formula	system	method	remark	result
elementary step CH$_2$C(CH)CH$_2$* + O* → CH$_2$C(C)CH$_2$* + OH* on Mo(111)	-	rev-vdW-DF2	not checked against measurements	ΔE$_r$ (each adsorbed species calculated separately) 0.12 eV
*SiHN(C(CH$_3$)(NCH$_3$))(CH$_3$) → *Me-amd + *SiH over Ir(111)	Me-amd: N,N'-dimethylacetamidinate	optB88-vdW//rev-vdW-DF2	not checked against measurements	ΔE$_r$ (each adsorbed species calculated separately) -0.28 eV
a-SiO$_2$ with an OH site density of 4.1 sites/nm²	reaction O-H* + HfCp2Cl2 → O-Hf(C5H5)2Cl* + HCl (HfCp2Cl2 = dichlorobis(cyclopentadienyl)hafnium) at a full inhibitor layer of acetic acid (bound by AcOH + OH* → C2H3O2* + H2O; 3.4 per nm²), slab cell with a surface area of 1.45 nm²	optB88-vdW//r²SCAN+rVV10	not checked against measurements; a spectator ligand has slipped on or left its metal; one patch of a glass that a learned potential made; the slab has a lower form	reaction energy from the separated reactants to the adsorbed products 0.68 eV; reaction energy between isolated reactants and isolated products 1.06 eV
amorphous H$_{12}$Si$_{108}$ (a-Si:H, 10 at.% H)	reaction Si-Si + NH3 → Si-NH2 + H-Si of one molecule with one Si-Si bond, attack on Si bonded to 4 Si at one representative 2.33 Å bond, displacing Si bonded to 4 Si at 98°, 99° and 102° to the breaking bond	PBE0-D3(BJ) on r²SCAN+rVV10 geometries	the same calculation in r2SCAN+rVV10 missed its lab check on reaction energies; a learned potential made the glass; other bonds change too; some cells of the glass have a lower form	reaction energy relative to the gas-phase molecule and the pristine glass (negative = exothermic) 1.30 eV